## a-InGaZnO₄ (low density, 4.75 g/cc), O atom (neighbours Ga at 1.83 Å (which has 4 O), Ga at 1.84 Å (4 O), Zn at 1.99 Å (4 O)), defect-free, quenched sample 1, 1 eV broadening, energy scale calibrated to ZnO's measured peak
LAK with a full core hole on r2SCAN geometries results
remark: such values missed their lab check; a learned potential made the glass
O K-edge XANES onset energy at σ = 0.25 Mb: 532.49 eV
normalized first moment of the O K-edge XAS spectrum over 528–548 eV: 538.67 eV
oxygen K-shell absorption peak energy E_p (only peak): 534.6 eV